Compound, Space group, Case, Method, Remark, Result
amorphous oxide of In and Zn in the atomic ratio 1:1, -, "O atom (neighbours Zn at 1.95 Å (which has 4 O), Zn at 2.00 Å (5 O), In at 2.20 Å (6 O), In at 2.35 Å (6 O)), no defects, quench #6, broadening = 1 eV, energy calibrated to expt. ZnO peak", LAK with a full core hole on r²SCAN geometries, such values missed their lab check; a learned potential made the glass, O K-edge onset energy (σ = 0.25 Mb) 531.54 eV; O K-edge absorption centroid position in the 528–548 eV window 538.38 eV; photon energy of the 1st of 3 absorption maxima at the oxygen K edge 534.0 eV; hν at the 2nd of 3 O K-edge absorption maxima 540.2 eV; position of the 3rd of 3 oxygen K-edge X-ray absorption peaks 544.0 eV
"breaking of the Ga-N bond in a cluster model of GaN, GaCl₂(H₂O)-NH₂, on reaction with HBr in the aqueous phase", -, "reactants plus 3 explicit H2O, preformed etchant complex conc. 1 M, incoming group attaches to the metal first", LC-ωPBE-D3(BJ)/SMD//B3LYP-D4, "this method missed its lab check; the change with temperature is unreliable; the metal has fewer neighbors than in many solids, so may react far more easily than its film; the metal may hold too few waters; ωB97M-V's barriers on metals are below measured ones", log10 of the Eyring rate constant per bond (s⁻¹) at 80 °C and 1 M preassociated etchant 4.8
gaseous CH3GeH2SiCl(CH3)CH3, -, -, ωB97X-D3(BJ), -, permanent electric dipole moment (μ) 1.82 D
antiparallel bilayer of GaSe-type AlSe on GaSe with its upper layer shifted 5/12 of the cell's long diagonal from AbbA AccA stacking, -, "sites lettered from the bottom, anions in capitals, strained to a common lattice, AbbA BaaB is at 1/3", r²SCAN+rVV10, not checked against measurements, energy difference from the AbbA BaaB stacking 7.21 meV per unit cell; interlayer distance between facing atomic planes 3.408 Å; potential step (top vacuum minus bottom vacuum) 27.6 mV
InGaZnO₄ in the amorphous state, -, "O atom (bonded to 3 In and 1 Zn; 2.69 Å from the defect) at an O vacancy holding one H (charge -1; as H on metal; the missing O was bonded to 3 In and 1 Zn; nearest metals In at 2.1 Å, In at 2.1 Å, In at 2.4 Å, Zn at 2.4 Å and Zn at 3.0 Å)", DFT-r2SCAN, "such values missed their lab check; a learned potential made the glass; it may ionize in a larger cell; metals trap two of the electrons, and in HSE06 such forms are almost never as stable as charge +1", NQCC C_Q for ¹⁷O 2.25 MHz; EFG asymmetry parameter η 0.70
amorphous Al₂O₃ bearing 7.2 fluorine atoms per square nanometer, -, "O atom (bonded to H and O, and to Al of the surface) of intact adsorbed H2O2, coverage 0.90 × 10¹⁴ cm⁻²", PBEsol ΔSCF on r²SCAN+rVV10 geometries, "its lab check passed, but had no case like this; one small patch, and a learned potential made the glass; the surface is metastable, as it has a lower form; a bond of the surface opens; less sure, as electrons probably drifted into a level that the hole pulls down", BE(O 1s) relative to E_vac of the surface prior to adsorption (single-line experimental calibration) 542.31 eV; O 1s core-level shift with respect to the substrate line 4.57 eV
"amorphous multicomponent oxide with In, Ga and Zn cations in a mole ratio of 2:3:1", -, "O atom (bonded to 2 In and 1 Ga; 3.19 Å from the defect) at interstitial H (charge +1; as a hydroxyl; nearest metals Ga at 2.4 Å, Ga at 2.7 Å, Ga at 2.7 Å, Ga at 3.4 Å and In at 3.5 Å)", HSE06 on r²SCAN geometries, such values missed their lab check; a learned potential made the glass, NQCC C_Q for ¹⁷O 5.54 MHz
Al₂O₃ film on the GaN(0001) substrate, -, O atom (bonded to 3 Al at 1.79 to 1.99 Å; 2.6 Å from the defect's centre; 1.6 Å into the amorphous Al2O3 from the interface at the N face (000-1) of GaN) at interstitial H (charge -1; 3.2 Å into the amorphous Al2O3 from the interface at the N face (000-1) of GaN) in a stack, PBEsol ΔSCF on HSE06 geometries, atoms' shifts narrowly missed their lab check; one small model of the interface; the glass has partly ordered; includes a wider rearrangement of the stack, O 1s binding energy shift relative to the average inside the defect-free amorphous Al₂O₃ -0.86 eV; O 1s initial-state shift with respect to the average binding energy in the interior of the amorphous Al₂O₃ without the defect -0.48 eV; screening contribution to the O 1s binding-energy shift with respect to the average inside the a-Al₂O₃ without the defect -0.38 eV
rupture of the Ti–O linkage of TiF₃–OSi(OH)₃ (a molecular model of titanium silicate) on reaction with HF in water, -, "3 additional explicit waters, etchant concentration 1 mol/L, via initial coordination of the entering group to the metal", PBE0-D3(BJ)/SMD//B3LYP-D4, "this method missed its lab check; in ωB97M-V/SMD it lies below a neighboring minimum, so is no barrier from that side; includes the metal's uptake of water; the metal may hold too few waters; forms with a further bridge, which can be much lower, were left out", "ΔG of TS2 vs. separated reactants (H transfer, 25 °C) -30.8 kJ mol⁻¹"
gaseous Cr(CO)3, -, name: tricarbonylchromium, G0W0@ωB97X-D3(BJ)//ωB97X-D3(BJ), not checked against measurements; a ground state's spin is unsure, "negative of the energy of occupied level 7 relative to vacuum, counted from the highest, degenerate levels grouped 14.6 eV; negative of the energy of occupied level 8 relative to vacuum, counted from the highest, degenerate levels grouped 15.3 eV; negative of the energy of occupied level 9 relative to vacuum, counted from the highest, degenerate levels grouped 15.5 eV; negative of the energy of occupied level 10 relative to vacuum, counted from the highest, degenerate levels grouped 15.9 eV; negative of the energy of occupied level 11 relative to vacuum, counted from the highest, degenerate levels grouped 16.1 eV; negative of the energy of occupied level 12 relative to vacuum, counted from the highest, degenerate levels grouped 18.5 eV"
gas-phase reaction RuOF₄ + (CH₃)₂NNH₂ → RuO(CH₃N(CH₃)NH)F₃ + HF, -, -, ωB97M-V//ωB97X-D3(BJ), this method missed its lab check on transition metals' reaction enthalpies; spin-contaminated, heat of reaction ΔH at 298 K -152.3 kJ mol⁻¹; Gibbs free energy of reaction at 100 °C and 1 bar -149.0 kJ mol⁻¹; Gibbs free energy of reaction at 200 °C and 1 bar -147.9 kJ mol⁻¹; Gibbs free energy of reaction at 300 °C and 1 bar -146.9 kJ mol⁻¹; Gibbs free energy of reaction at 400 °C and 1 bar -146.0 kJ mol⁻¹
SiClOCH(CH₃)₂* dissociating to CH₃CH(CH₃)O* + SiCl* on Si/Ti-terminated C54 TiSi₂(131) in the a < b < c axis convention, -, -, harmonic transition-state theory on optB88-vdW//rev-vdW-DF2, the same calculation in rev-vdW-DF2 missed its lab check on barriers, "log10 of the forward rate constant in s⁻¹ at 200 °C 8.6; log10 of the forward rate constant in s⁻¹ at 300 °C 9.3; log10 of the forward rate constant in s⁻¹ at 400 °C 9.9; 300 °C reverse rate constant per site at unit coverages, log10(k/s⁻¹) 8.7"
reaction intermediate along the gas-phase insertion pathway from MoO₂Cl₂ and GeH₂ to MoO₂(GeH₂Cl)Cl, -, "spin multiplicity 1, containing both the breaking and the forming bonds", ωB97X-D3(BJ), -, molar entropy at 298 K and 1 bar referenced to the isolated reactants -156.1 J/(mol K); net charge of the first reactant fragment from Hirshfeld population analysis -0.19 e
CHOH* dissociating to HCO* + H* on Al/Cu-terminated η2-CuAl(001) (b < c < a), -, -, optB88-vdW//rev-vdW-DF2, the same calculation in rev-vdW-DF2 missed its lab check, activation energy from the adsorbed reactant 0.63 eV
monoclinic ZrO2, P21/c, "Al on Zr's site next to Cl on O's site, charge 0, on the O site with 3 Zr at 2.05 to 2.16 Å", DFT-r2SCAN, -, atoms-in-molecules (AIM) charge of one oxygen atom 4.0 Å from the defect's center -1.31 e; atoms-in-molecules (AIM) charge of one oxygen atom 5.1 Å from the defect's center -1.35 e; atoms-in-molecules (AIM) charge of one oxygen atom 5.3 Å from the defect's center -1.35 e; atoms-in-molecules (AIM) charge of one oxygen atom 5.4 Å from the defect's center -1.34 e
AlMo₃, Pm-3n, "isolated [110] wire in vacuum, 0.44 nm in diameter,, 7 atoms per unit cell, composition Al₂Mo₅", DFT-r2SCAN, "not checked against measurements; magnetic here, unlike the bulk, perhaps spuriously", excess energy with respect to bulk at 0 K with metallic aluminum as the reference for surplus atoms 2.480 eV per atom; excess energy per unit nominal surface area at 0 K with metallic aluminum as the reference for surplus atoms 2.88 J/m^2